Crystal & Space group & Method & Mean interband ε2 from 800 to 2500 nm \\
\hline
HfPd5Cu2 & I4/mmm, #139 & r²SCAN & 43 \\